DFT results

formula  space group  system  theory  remark  result  experiment
In$_{2}$Bi$_{2}$As$_{3}$Br$_{3}$  -  nanosheet  rVV10  without LO-TO splitting  ω$_{max}$(Γ) 211 cm^-1  -
AlN  Fm-3m  -  DFT-HSE06  -  calculated band gap E$_{g}$ 6.1 eV  AlN (phase not stated): band gap = 6.2 eV (298 K, second group's measurement, ±0.1 eV, optical absorption)
HgZnAu$_{2}$Ca$_{3}$Sr$_{3}$  Amm2  -2.4% biaxial strain parallel to (001)  DFT-PBEsol  -  maximum first-shell bond length around gold 3.455 Å; lattice strain perpendicular to the (001) planes 2.565 %  -
InGa5P6  Cm  +1.5% biaxial strain in the (001) plane  DFT-PBE  -  strain-induced change in total energy 3.860 meV per atom; average in-plane normal stress (+ tensile, − compressive) 1.863 GPa  -